Within PBE linear response, hexagonal Co$_{3}$H (space group P6$_{3}$22) (transition: Curie) is found to have a θ$_{CW}$ (linear response) of 1959 K and a magnon band width W$_{mag}$ (linear-response method) of 1061 meV.
orthorhombic FeV$_{2}$SbO$_{8}$ (space group Cmmm) was studied in r2SCAN+U, where its ferromagnetic stabilization energy relative to the lowest competing magnetic order equals -34 meV per magnetic atom.
rhombohedral KTlLu$_{2}$O$_{4}$ (space group R$\bar{3}$m) was studied in PBE, where its theoretical band-gap energy equals 1.41 eV.
Cu2MnO4 (space group Imma) was studied in r2SCAN, where its density equals 5.83 g cm⁻³, its E$_{coh}$ equals 4.47 eV/atom and its total DOS at the Fermi energy equals 0.18 per eV per atom.